Simulation summary

CoNi14Ga (Amm2) by r2SCAN -> ρ × λ (worst axis) 11.3 ×10⁻¹⁶ Ω m², current spin polarization 60 %
Sr2Pd4Sn3Si (P-4m2) by r2SCAN -> ρ × λ (worst axis) 37.5 ×10⁻¹⁶ Ω m²
Cu15Zn4Ge (P4/mmm) by r2SCAN -> ρ × λ (worst axis) 9.65 ×10⁻¹⁶ Ω m²
Ag2Zn5 (R-3m, #166) by r2SCAN -> ρ × λ (worst axis) 11.5 ×10⁻¹⁶ Ω m²
NiRuZnAl (Pmmm, #47) by r2SCAN -> ρ × λ (worst axis) 16.5 ×10⁻¹⁶ Ω m²
Er2Ru3Si5 (Ibam, #72) by r2SCAN -> ρ × λ (worst axis) 140 ×10⁻¹⁶ Ω m²
Sr8InBi5 (I-4) by r²SCAN+rVV10 -> ρ × λ (worst axis) 118 ×10⁻¹⁶ Ω m², current spin polarization 100 %
La2Ni3AuSb4 (P-4m2, #115) by r2SCAN -> ρ × λ (worst axis) 33.4 ×10⁻¹⁶ Ω m²
La3Ge3Br2 (C2/m, #12) by r²SCAN+rVV10 -> ρ × λ (worst axis) 259 ×10⁻¹⁶ Ω m²
VAgGa (P4/nmm, #129) by r2SCAN -> ρ × λ (worst axis) 420 ×10⁻¹⁶ Ω m²
ZrFe4Si2 (Pnnm, #58) by r2SCAN -> ρ × λ (worst axis) 18.3 ×10⁻¹⁶ Ω m², current spin polarization 39 %
TiRh5P (P4/mmm) by r2SCAN -> ρ × λ (worst axis) 12.2 ×10⁻¹⁶ Ω m²
Y2Pt2In (Cmmm, #65) by r2SCAN -> ρ × λ (worst axis) 24.8 ×10⁻¹⁶ Ω m²
Ag2CuRhO4 (P2/m, #10) by r²SCAN+U -> ρ × λ (worst axis) 49.0 ×10⁻¹⁶ Ω m², current spin polarization 99 %
Au3Ga (Imm2) by r2SCAN -> ρ × λ (worst axis) 11.7 ×10⁻¹⁶ Ω m²
TiIrZn3 (P21/m, #11) by r2SCAN -> ρ × λ (worst axis) 21.1 ×10⁻¹⁶ Ω m²